Bi4As2Se3S in Cm was studied in HSE06 (remark: doubtful: it includes the strain energy of another functional's geometry), where its energy of mixing from Bi2AsS2 and Bi2AsSe2 in the C2/m structure equals 0.589 meV/atom.